{"formula": "Ba₄SrPa₃O₁₂", "sg": "No. 229", "xc": "DFT (r2SCAN)", "abs(m_spin) on Pa (SOC) [μB]": 0.20, "total spin magnetic moment with spin-orbit coupling [μB per formula unit]": 0.29}